DFT results

[PBEsol] intermetallic HfTi3Nb4 [No. 115]: enthalpy of formation = 0.07 eV atom⁻¹
[r²SCAN+rVV10] TlAgMn3Te4 (thallium silver manganese telluride) [No. 46]: enthalpy of formation = -0.44 eV atom⁻¹
[r²SCAN+rVV10] CdTe2 (cadmium telluride) [No. 58]: enthalpy of formation = -0.26 eV atom⁻¹
[r2SCAN] fluorite-type In2Pt: enthalpy of formation = -0.61 eV atom⁻¹
[r2SCAN] TiV4MoSi2 (titanium vanadium molybdenum silicide) [No. 115]: enthalpy of formation = -0.48 eV atom⁻¹
[r2SCAN] Dy2MgSi2 [P4/mbm]: enthalpy of formation = -0.79 eV atom⁻¹
[r2SCAN] BaCd3Sn4P8 [P-4]: enthalpy of formation = -0.20 eV atom⁻¹
[r2SCAN] LuScAl2O6 (lutetium scandium aluminum oxide) [No. 11]: enthalpy of formation = -3.58 eV atom⁻¹
[r²SCAN+rVV10] Na2GeBrCl3 [No. 8]: enthalpy of formation = -1.53 eV atom⁻¹
[r2SCAN] CaCo2O4 [Cmcm]: enthalpy of formation = -1.79 eV atom⁻¹
[r²SCAN+rVV10] SnCaNaBrCl4 [No. 8]: enthalpy of formation = -1.89 eV atom⁻¹
[r2SCAN] Ag2InAlTe4 (silver indium aluminum telluride) [No. 7]: enthalpy of formation = -0.40 eV atom⁻¹
[r2SCAN] intermetallic Mg2ZrIr [No. 225]: enthalpy of formation = -0.15 eV atom⁻¹
[r2SCAN] Be4Al2O7 (beryllium aluminum oxide) [No. 160]: enthalpy of formation = -2.97 eV atom⁻¹
[r²SCAN+rVV10] NaBi3S5 (sodium bismuth sulfide) [No. 2]: enthalpy of formation = -0.62 eV atom⁻¹
[r2SCAN] Y5Th3B20 (yttrium thorium boride) [No. 1]: enthalpy of formation = -0.63 eV atom⁻¹
[HSE06] PbHf3O8 [P-4m2]: enthalpy of formation = -2.88 eV atom⁻¹
[r²SCAN+rVV10] MgZn3Sb4 [P21]: enthalpy of formation = -0.12 eV atom⁻¹